an O vacancy with added N near the interface of amorphous SiO2 on amorphous InGaZnO4 (model 2), 0.5 Å into the amorphous SiO2 from interface 2 | HISS (remark: one site in one model; shallow levels aren't counted; the passivant doesn't stay bonded at the defect; includes a wider rearrangement of the stack; a more oxidized form may be more stable) | stable charge state at the a-InGaZnO4 VBM 5 e